Computed values

Formula, Space group, Method, Result
Ba₂ThPoO₆, R-3, r²SCAN, CBM effective mass 1.04 m_0
Na2Sr2PbO5, P-1, HSE, calculated E_gap 2.91 eV